Crystal & Symmetry & System & Method & Remark & Result \\
\hline
CuNiP$_{2}$Sr & I-4m2 & point defect $\mathrm{Co_{Ni}}$, 1 of 5 replaced & PBEsol & - & D(E) averaged from about 0.4 eV below to about 0.4 eV above E$_{F}$ 0.375 states/eV per atom \\
BiLaPd$_{6}$ & P4/mmm & point defect $\mathrm{Si_{Bi}}$, 1 of 4 replaced & optPBE-vdW & - & substitutional energy -0.1 eV \\
ordered In$_{2}$S$_{1.5}$Se$_{1.5}$ & Pm & - & r²SCAN+D3(BJ) & - & formation energy from the elements -0.7 eV per atom \\
ordered InAl$_{0.5}$Ga$_{0.5}$Se$_{3}$ & P1 & - & r2SCAN & - & cell volume per atom 28 Å³/atom \\
niobium (Nb) & - & slab cut parallel to the (111) plane, thickness ~11 Å, Ti replacing the outermost Nb atoms & rev-vdW-DF2 & - & workfunction 3.9 eV \\
AsCaClZn & - & point defect $\mathrm{Te_{Cl}}$ in a sheet, 1 of 8 replaced & HSEsol & doubtful & workfunction 5.3 eV \\
Zn2PbMnO6 & R3 & - & PBEsol & - & formation energy from the elements -1.4 eV per atom \\
NaN3 & R-3m & neutral Na vacancy, 32-atom cell & r²SCAN+D3(BJ)-ATM & - & total spin magnetic moment of the cell 1 μB; highest spin moment of any atom 0.044 μB \\